Calculated properties

Within r2SCAN meta-GGA, a neutral Ta_Nb center (site 1 of 5) in monoclinic TaNb5V2C4 (space group Pm) (24-atom supercell, referenced to the pure elements) is found to have a formation enthalpy of -0.18 eV. A (100)-oriented surface of tetragonal SrVCoP2 (space group I-4m2) (t_film = 7.6 Å) was studied in HLE17, where its N(E) within ~0.2 eV of EF equals 0.548 states/eV per atom, its spin polarization near the Fermi level equals -14.68 % and its largest atomic spin magnetic moment equals 2.329 μ_B.